Simulation summary

r2SCAN+rVV10 predicts that the reaction Mo(CO)6 → Mo(CO)5* + CO on amorphous HfO2 surface with 6.7 F atoms per nm² (1.19 nm² cell) (remark: one patch of a glass that a learned potential made; the slab has a lower form) has a length of the new Mo-F bond in the product of 2.24 Å.